DFT results

crystal, symmetry, functional, lowest optical phonon frequency at Γ (imaginary shown as negative) [cm^-1], phonon-limited in-plane resistivity ρab at 300 K [μΩ·cm], 300 K lattice-scattering resistivity along c [μΩ·cm], λep, electron mean free path at 300 K [nm]
TaNb5C3, R3, PBEsol, 147.9, 34.19, 30.44, 0.329, 8.396